Simulation summary

* hydroxylated β-Ga2O3(010), with 5.8 terminal OH and 5.8 bridging OH per nm², after adsorbing 0.7 HF per nm², reaction HF(g) → HF(surface, split or whole), 1.37 nm² cell: HSE06//r2SCAN+rVV10 (remark: not checked against measurements) average reaction energy from zero to this coverage -1.13 eV
* O adsorbed on clean Pt(111), coverage 3.7 nm⁻², reaction H2O(g) → O(surface) + H2(g), 0.80 nm² cell: RPBE//r2SCAN+rVV10 (remark: r2SCAN+rVV10 missed its lab check; r2SCAN+rVV10's magnetism here may be an artefact) average reaction energy from zero to this coverage 1.56 eV
* initially bare Ru(0001), after adsorbing 7.9 S per nm², reaction 1/2 S2(g) → S(surface), 0.76 nm² cell: rev-vdW-DF2//r2SCAN+rVV10 (remark: r2SCAN+rVV10 missed its lab check) average reaction energy from zero to this coverage -3.01 eV, mean reaction energy between 5.3 nm⁻² and this coverage -2.40 eV
* initially bare Ir(100), after adsorbing 6.8 H per nm², reaction H(g) → H(surface), 1.18 nm² cell: rev-vdW-DF2//r2SCAN+rVV10 (remark: r2SCAN+rVV10 missed its lab check) average reaction energy from zero to this coverage -3.08 eV
* anatase TiO₂(101) after O-to-Br exchange of 2.6 O atoms/nm² (2 Br per O removed), starting from the clean surface, reaction O(surface) + 2 HBr(g) → 2 Br(surface) + H2O(g), 1.16 nm² cell: RPBE//r2SCAN+rVV10 (remark: not checked against measurements) average reaction energy from zero to this coverage -0.29 eV, mean reaction energy between 1.7 nm⁻² and this coverage -0.23 eV
* Si(111)-H surface with 1.7 nm⁻² of additional adsorbed H on top of one H per top Si atom, reaction 1/2 H2(g) → H(surface), 1.15 nm² cell: RPBE//r2SCAN+rVV10 (remark: r2SCAN+rVV10 missed its lab check on metals; a rebuilt layer, which a real surface needn't reach) average reaction energy from zero to this coverage 0.34 eV
* F/diamond(100), coverage 4.0 F nm⁻², adsorbed on the clean 2×1 reconstruction with symmetric dimers, reaction 1/2 F2(g) → F(surface), 1.01 nm² cell: r2SCAN+rVV10 (remark: this method missed its lab check on metals; r2SCAN+rVV10's magnetism here may be an artefact) average reaction energy from zero to this coverage -3.97 eV, mean reaction energy between 2.0 nm⁻² and this coverage -3.97 eV
* hydroxylated monoclinic HfO₂(001) with 7.6×10¹⁴ bridging OH/cm², after adsorbing 5.7×10¹⁴ HF/cm², reaction HF(g) → HF(surface, split or whole), 1.05 nm² cell: RPBE//r2SCAN+rVV10 (remark: not checked against measurements; a rebuilt layer, which a real surface needn't reach) average reaction energy from zero to this coverage -0.80 eV, mean reaction energy between 3.8 nm⁻² and this coverage -0.59 eV
* Cl adsorbed on clean Mo(100), coverage 20.2 nm⁻², reaction 1/2 Cl2(g) → Cl(surface), 0.79 nm² cell: rev-vdW-DF2//r2SCAN+rVV10 (remark: r2SCAN+rVV10 missed its lab check; a rebuilt layer, which a real surface needn't reach; its electronic state is in doubt; r2SCAN+rVV10's magnetism here may be an artefact) average reaction energy from zero to this coverage -1.80 eV, mean reaction energy between 15.2 nm⁻² and this coverage -0.72 eV
* O adsorbed on clean Al(110), coverage 13.3 nm⁻², reaction 1/2 O2(g) → O(surface), 0.90 nm² cell: rev-vdW-DF2//r2SCAN+rVV10 (remark: r2SCAN+rVV10 missed its lab check; a rebuilt layer, which a real surface needn't reach) average reaction energy from zero to this coverage -4.78 eV, mean reaction energy between 8.9 nm⁻² and this coverage -5.05 eV
* Br-covered TiN(100) at a coverage of 8.4 Br atoms/nm², starting from the clean surface, reaction HBr(g) → Br(surface) + 1/2 H2(g), 0.71 nm² cell: rev-vdW-DF2//r2SCAN+rVV10 (remark: not checked against measurements) average reaction energy from zero to this coverage -1.20 eV
* rearranged hexagonal La₂O₃(0001) surface, hydroxylated with OH groups, with 0.8 Cl/nm² substituted one-for-one for OH, reaction OH(surface) + HCl(g) → Cl(surface) + H2O(g), 1.20 nm² cell: r2SCAN+rVV10 (remark: not checked against measurements) average reaction energy from zero to this coverage -1.46 eV
* GaN(0001), with OH on three in four of the top Ga atoms and H2O on the rest, after adsorbing 1.9 HF per nm², reaction HF(g) → HF(surface, split or whole), 1.05 nm² cell: HSE06//r2SCAN+rVV10 (remark: not checked against measurements; the polar slab has an unscreened field; the starting surface has a lower form) average reaction energy from zero to this coverage -1.02 eV, mean reaction energy between 1.0 nm⁻² and this coverage -0.90 eV
* initially bare wurtzite ZnO(10-10), after replacing 6.0 O per nm² by 2 Br each, reaction O(surface) + Br2(g) → 2 Br(surface) + 1/2 O2(g), 1.34 nm² cell: rev-vdW-DF2//r2SCAN+rVV10 (remark: not checked against measurements) average reaction energy from zero to this coverage -0.50 eV
* Br adsorbed on clean Cu(100), coverage 3.9 nm⁻², reaction Br(g) → Br(surface), 1.01 nm² cell: rev-vdW-DF2//r2SCAN+rVV10 (remark: r2SCAN+rVV10 missed its lab check) average reaction energy from zero to this coverage -3.26 eV
* initially bare In₂O₃(111) slab in the bixbyite structure with 3.4 O/nm² removed and 2 Br added in place of each, reaction O(surface) + Br2(g) → 2 Br(surface) + 1/2 O2(g), 1.78 nm² cell: RPBE//r2SCAN+rVV10 (remark: not checked against measurements; a rebuilt layer, which a real surface needn't reach) average reaction energy from zero to this coverage -0.28 eV